DFT results

When the reaction Ga(acnac)* + Hacnac(g) → Ga(acnac)2* + H* (on O) (acnac = 4-iminopent-2-en-2-olate) at a top Ga atom (originally bonded to 3 O) on adsorbate-free β-Ga2O3(010) (1.37 nm² surface cell) is calculated with r²SCAN+rVV10 (remark: not checked against measurements; the surface is metastable, as it has a lower form), the reaction energy of ligand uptake is -2.09 eV.
We ran ωB97M-V//r²SCAN+rVV10 on the reaction Sc(tfac)2* + F* + Htfac(g) → Sc(tfac)3* + HF(g) (tfac = trifluoroacetylacetonate) at a top Sc atom (originally bonded to 5 F) on ScF3(100) at its fivefold site (1.62 nm² cell) (remark: not checked against measurements; a state may be metastable; crowded by its periodic images; includes a rearrangement of the surface) and found that its reaction energy of ligand uptake is 1.35 eV.
We ran ωB97M-V//r²SCAN+rVV10 on the reaction Al(OCH3)* + F* + CH3OH(g) → Al(OCH3)2* + HF(g) at a top Al atom (originally bonded to 3 N and 3 F) on AlN(0001) with F:Al(top) = 3:4 (1.33 nm² surface cell) (remark: not checked against measurements; a state may be metastable; the polar slab has an unscreened field) and found that its reaction energy of ligand uptake is -0.14 eV.
When the reaction Cu(NMe2)* + Cl* + HNMe2(g) → Cu(NMe2)2* + HCl(g) at a top Cu atom (originally bonded to 4 Cl) on (001) facet of CuCl2 (1.67 nm² surface cell) is calculated with r²SCAN+rVV10 (remark: not checked against measurements; a lower magnetic state may exist; a state may be metastable; another spin state is close in energy; its electronic state is in doubt), the reaction energy of ligand uptake is 1.01 eV.
When the reaction Al(CF3COO)2* + F* + CF3COOH(g) → Al(CF3COO)3* + HF(g) at the added Al atom (originally bonded to 5 F) on α-AlF3(01-12) with one added AlF3 unit (1.92 nm² cell) is calculated with RPBE//r²SCAN+rVV10 (remark: not checked against measurements; a state may be metastable), the reaction energy of ligand uptake is 0.86 eV.
When the reaction Y* + Hdmae(g) → Y(dmae)* + H* (on O) (dmae = 2-dimethylaminoethoxide) at a top Y atom (originally bonded to 5 O) on bare bixbyite-type Y2O3(111) (1.94 nm² surface cell) is calculated with r²SCAN+rVV10 (remark: not checked against measurements; a state may be metastable), the reaction energy of ligand uptake is -3.03 eV.
When the reaction Ga* + Cl* + HBr(g) → GaBr* + HCl(g) at a top Ga atom (originally bonded to 3 N and 2 Cl) on GaN(0001) with Cl:Ga(top) = 3:4 (1.05 nm² surface cell) is calculated with r²SCAN+rVV10 (remark: not checked against measurements; the polar slab has an unscreened field), the reaction energy of ligand uptake is -0.14 eV.
When the reaction Zr(CH3COO)3* + F* + CH3COOH(g) → Zr(CH3COO)4* + HF(g) at a top Zr atom (originally bonded to 6 F; already out on the surface, 6.4 Å from its lattice site) on fluorinated (-111) surface of monoclinic ZrO2 with 18.0 F atoms per nm² (with surface reconstruction, 1.33 nm² surface cell) is calculated with HSE06-D3(BJ)//r²SCAN+rVV10 (remark: not checked against measurements; includes a rearrangement of the surface; the surface has many rebuilt forms, and lower ones may exist; the surface is metastable, as it has a lower form), the reaction energy of ligand uptake is 0.12 eV.
We ran ωB97M-V//r²SCAN+rVV10 on the reaction AlCl3(PEt3)* + PEt3(g) → AlCl3(PEt3)2* at a top Al atom (originally bonded to 3 O) on bare alpha-Al2O3(0001) (1.37 nm² surface cell) (remark: not checked against measurements; a state may be metastable; crowded by its periodic images) and found that its reaction energy of ligand uptake is -0.55 eV.
When the reaction Sn(CF3COO)2* + F* + CF3COOH(g) → Sn(CF3COO)3* + HF(g) at a top Sn atom (originally bonded to 6 F) on SnF4(001) (1.65 nm² cell) is calculated with ωB97M-V//r²SCAN+rVV10 (remark: not checked against measurements; a state may be metastable), the reaction energy of ligand uptake is 0.16 eV.
When the reaction HfBr3* + F* + SiBr4(g) → HfBr4* + SiFBr3(g) at the added Hf atom (originally bonded to 6 F) on HfF4(100) with an extra HfF4 formula unit (1.52 nm² surface cell) is calculated with rev-vdW-DF2//r²SCAN+rVV10 (remark: not checked against measurements; a state may be metastable), the reaction energy of ligand uptake is -0.09 eV.
We ran rev-vdW-DF2//r²SCAN+rVV10 on the reaction Mn* + Cl* + H2O(g) → Mn(OH)* + HCl(g) at a top Mn atom (originally bonded to 5 Cl) on (10-14) facet of MnCl2 (1.58 nm² surface cell) (remark: not checked against measurements) and found that its reaction energy of ligand uptake is 0.36 eV.
When the reaction TiH* + F* + SiH4(g) → TiH2* + SiH3F(g) at a top Ti atom (originally bonded to 4 O and 2 F) on anatase TiO2(101) after fluorination to 10.3 F nm⁻² (1.16 nm² surface cell) is calculated with HSE06-D3(BJ)//r²SCAN+rVV10 (remark: not checked against measurements; a state may be metastable), the reaction energy of ligand uptake is 0.42 eV.
When the reaction Ga(C2H5)* + F* + Zn(C2H5)2(g) → Ga(C2H5)2* + ZnF(C2H5)(g) at a top Ga atom (originally bonded to 6 F) on GaF3 (01-12) facet at its site of sixfold coordination (2.01 nm² surface cell) is calculated with HSE06-D3(BJ)//r²SCAN+rVV10 (remark: not checked against measurements; a state may be metastable), the reaction energy of ligand uptake is 1.09 eV.
When the reaction Sr* + F* + iPrOH(g) → Sr(OiPr)* + HF(g) at a top Sr atom (originally bonded to 7 F) on SrF2(111) (1.29 nm² cell) is calculated with HSE06-D3(BJ)//r²SCAN+rVV10 (remark: not checked against measurements), the reaction energy of ligand uptake is 0.57 eV.
When the reaction Zr(acnac)2* + F* + Hacnac(g) → Zr(acnac)3* + HF(g) (acnac = 4-iminopent-2-en-2-olate) at the added Zr atom (originally bonded to 6 F) on β-ZrF4(100) slab with one ZrF4 unit added (1.54 nm² surface cell) is calculated with ωB97M-V//r²SCAN+rVV10 (remark: not checked against measurements; a state may be metastable), the reaction energy of ligand uptake is 0.19 eV.
When the reaction Y(hfac)2* + F* + Hhfac(g) → Y(hfac)3* + HF(g) at the added Y atom (originally bonded to 6 F) on YF3(010) with an extra YF3 formula unit (1.66 nm² surface cell) is calculated with rev-vdW-DF2//r²SCAN+rVV10 (remark: not checked against measurements), the reaction energy of ligand uptake is -0.02 eV.
We ran r²SCAN+rVV10 on the reaction La* + Cl* + Hacnac(g) → La(acnac)* + HCl(g) (acnac = 4-iminopent-2-en-2-olate) at a top La atom (originally bonded to 8 Cl) on (10-10) facet of LaCl3 (1.96 nm² surface cell) (remark: not checked against measurements) and found that its reaction energy of ligand uptake is 0.02 eV.
When the reaction Co(hfac)* + Hhfac(g) → Co(hfac)2* + H* (on O) at a top Co atom (originally bonded to 5 O) on unpassivated CoO(100) surface (1.42 nm² surface cell) is calculated with HSE06-D3(BJ)//r²SCAN+rVV10 (remark: not checked against measurements; crowded by its periodic images), the reaction energy of ligand uptake is -1.39 eV.
We ran ωB97M-V//r²SCAN+rVV10 on the reaction Pb* + F* + SiI4(g) → PbI* + SiFI3(g) at a top Pb atom (originally bonded to 7 F) on β-phase PbF2(111) (1.35 nm² surface cell) (remark: not checked against measurements; may include a rearrangement of the surface) and found that its reaction energy of ligand uptake is -1.29 eV.
When the reaction Ca* + F* + H(Me2amd)(g) → Ca(Me2amd)* + HF(g) (Me2amd = N,N'-dimethylacetamidinate) at a top Ca atom (originally bonded to 7 F) on (111) facet of CaF2 (1.52 nm² surface cell) is calculated with RPBE//r²SCAN+rVV10 (remark: not checked against measurements), the reaction energy of ligand uptake is 2.00 eV.
We ran HSE06-D3(BJ)//r²SCAN+rVV10 on the reaction NiCl2* + PMe3(g) → NiCl2(PMe3)* at a top Ni atom (originally bonded to 5 O) on unpassivated NiO(100) surface (1.38 nm² surface cell) (remark: not checked against measurements) and found that its reaction energy of ligand uptake is -1.58 eV.
When the reaction MgCl2* + en(g) → MgCl2(en)* (en = ethylenediamine) at a top Mg atom (originally bonded to 5 O) on unpassivated MgO(100) surface (1.41 nm² surface cell) is calculated with ωB97M-V//r²SCAN+rVV10 (remark: not checked against measurements; a state may be metastable), the reaction energy of ligand uptake is -1.62 eV.
When the reaction Cu(PMe3)* + PMe3(g) → Cu(PMe3)2* at a top Cu atom (originally bonded to 3 Br) on (110) facet of CuBr (1.78 nm² surface cell) is calculated with RPBE//r²SCAN+rVV10 (remark: not checked against measurements; a state may be metastable; the whole slab distorted, so it may not be the real surface), the reaction energy of ligand uptake is -0.27 eV.